compound, symmetry, functional, result, observed
Ca3Tl5, "Cmcm, no. 63", r2SCAN, elastic constant (C11) 61.3 GPa; elastic constant (C12) 31.6 GPa; elastic constant (C13) 24.3 GPa; elastic constant (C22) 48.8 GPa; elastic constant (C23) 28.1 GPa; elastic constant (C33) 52.9 GPa, -
AgCoF3, "P-1, no. 2", r2SCAN+U, elastic constant (C11) 94.2 GPa; elastic constant (C12) 69.4 GPa; elastic constant (C13) 68.0 GPa; elastic constant (C22) 98.0 GPa; elastic constant (C23) 69.7 GPa; elastic constant (C33) 95.3 GPa, -
Sc2Mn2Si2C, "C2/m, no. 12", r2SCAN, elastic constant (C46) 0.3 GPa, -
Ir2Zn5, "C2/c, no. 15", r2SCAN, elastic constant (C46) -8.4 GPa, -
Ba8Bi4OF2, I4/mmm, r2SCAN+rVV10, elastic constant (C11) 69.5 GPa; elastic constant (C12) 25.5 GPa; elastic constant (C13) 18.6 GPa; elastic constant (C33) 74.1 GPa; elastic constant (C44) 16.5 GPa; elastic constant (C66) 28.3 GPa, -
CsGaSe2-mC64, -, r2SCAN+rVV10, elastic constant (C44) 10.4 GPa; elastic constant (C55) 10.4 GPa; elastic constant (C66) 26.6 GPa; elastic constant (C15) 0.0 GPa; elastic constant (C25) 0.0 GPa; elastic constant (C35) 0.0 GPa, -
C30H22N4O8, P-1, r2SCAN+rVV10, elastic constant (C11) 23.0 GPa; elastic constant (C12) 15.7 GPa; elastic constant (C13) 16.2 GPa; elastic constant (C22) 29.5 GPa; elastic constant (C23) 15.8 GPa; elastic constant (C33) 143 GPa, -
AgCrF4, "P21/c, no. 14", r2SCAN+U, elastic constant (C46) -13.9 GPa, -
Rh7Zn5B3, "Pmma, no. 51", r2SCAN, elastic constant (C11) 317 GPa; elastic constant (C12) 139 GPa; elastic constant (C13) 161 GPa; elastic constant (C22) 388 GPa; elastic constant (C23) 133 GPa; elastic constant (C33) 304 GPa, -
CuMg14CoO16, "Pmmm, no. 47", r2SCAN+U, elastic constant (C11) 294 GPa; elastic constant (C12) 107 GPa; elastic constant (C13) 109 GPa; elastic constant (C22) 320 GPa; elastic constant (C23) 99.3 GPa; elastic constant (C33) 276 GPa, -
NdVO3, "P-1, no. 2", r2SCAN+U, elastic constant (C11) 303 GPa; elastic constant (C12) 155 GPa; elastic constant (C13) 128 GPa; elastic constant (C22) 252 GPa; elastic constant (C23) 126 GPa; elastic constant (C33) 307 GPa, -
La2Fe2Si2B, "C2/m, no. 12", r2SCAN, elastic constant (C44) 52.3 GPa; elastic constant (C55) 34.8 GPa; elastic constant (C66) 45.0 GPa; elastic constant (C15) -3.9 GPa; elastic constant (C25) 0.8 GPa; elastic constant (C35) -31.1 GPa, -
KBa2P5O15, Pc, r2SCAN, elastic constant (C44) 20.1 GPa; elastic constant (C55) 26.3 GPa; elastic constant (C66) 24.3 GPa; elastic constant (C15) 1.8 GPa; elastic constant (C25) 0.1 GPa; elastic constant (C35) 7.1 GPa, -
Ca3NiAl3Si2, "P-62m, no. 189", r2SCAN, elastic constant (C11) 134 GPa; elastic constant (C12) 35.6 GPa; elastic constant (C13) 44.2 GPa; elastic constant (C33) 142 GPa; elastic constant (C44) 72.0 GPa, -
Sc2MnRh3, Cmmm, r2SCAN, elastic constant (C11) 247 GPa; elastic constant (C12) 105 GPa; elastic constant (C13) 120 GPa; elastic constant (C22) 246 GPa; elastic constant (C23) 117 GPa; elastic constant (C33) 235 GPa, -
calcium fluoride, "Fm-3m, no. 225", r2SCAN, elastic constant (C11) 172 GPa; elastic constant (C12) 48.6 GPa; elastic constant (C44) 35.4 GPa, "C11 164.2 GPa (single crystal, 298 K), C12 47 GPa (single crystal, 298 K), C44 33.8 GPa (cubic, single crystal, 298 K)"
(O2)PdF5, "P1, no. 1", r2SCAN+rVV10, elastic constant (C24) 5.1 GPa; elastic constant (C25) 0.0 GPa; elastic constant (C26) 0.0 GPa; elastic constant (C34) -0.8 GPa; elastic constant (C35) -0.6 GPa; elastic constant (C36) 0.4 GPa, -
Sr3Ni4Ge4, "Immm, no. 71", r2SCAN, elastic constant (C44) 34.9 GPa; elastic constant (C55) 39.7 GPa; elastic constant (C66) 33.4 GPa, -
ordered Rb0.5Li0.5F, "C2/c, no. 15", r2SCAN, elastic constant (C44) 13.4 GPa; elastic constant (C55) 18.7 GPa; elastic constant (C66) 9.8 GPa; elastic constant (C15) -5.5 GPa; elastic constant (C25) 2.5 GPa; elastic constant (C35) -2.7 GPa, -
Ta2NbSe4, "C2/m, no. 12", r2SCAN, elastic constant (C44) 62.6 GPa; elastic constant (C55) 58.0 GPa; elastic constant (C66) 57.1 GPa; elastic constant (C15) -6.0 GPa; elastic constant (C25) 17.1 GPa; elastic constant (C35) 14.4 GPa, -
Ti3Rh5, "Pbam, no. 55", r2SCAN, elastic constant (C44) 98.4 GPa; elastic constant (C55) 100 GPa; elastic constant (C66) 50.9 GPa, -
double perovskite La2NiRuO6, -, r2SCAN+U, elastic constant (C11) 267 GPa; elastic constant (C12) 145 GPa; elastic constant (C13) 139 GPa; elastic constant (C22) 185 GPa; elastic constant (C23) 134 GPa; elastic constant (C33) 249 GPa, -
Sr4HfP4, "P-43n, no. 218", r2SCAN+rVV10, elastic constant (C11) 82.1 GPa; elastic constant (C12) 34.7 GPa; elastic constant (C44) 25.9 GPa, -
Eu3Ga4Ge6, "C2/m, no. 12", r2SCAN, elastic constant (C46) -2.6 GPa, -